Computed values

Hf2ZrC2N (P-3m1) was studied in PBEsol, where its mass density equals 11.09 g cm⁻³, its mean nearest-neighbour distance equals 2.273 Å, its unit cell dimension a equals 3.248 Å, its unit-cell edge length c equals 7.965 Å and its avg. NN distance at the Zr site (6 neighbors) equals 2.338 Å.